Formula & Symmetry & System & Method & IP [eV] \\
\hline
CdHg$_4$S$_2$Se$_3$ & I$\bar{4}$m2, no. 119 & (100)-oriented surface, 4.3 Å film & TASK & 5.56 \\
Sr2MgSb2 & Cmc21 & (100) surface, 7.1 Å film & HSE & 4.03 \\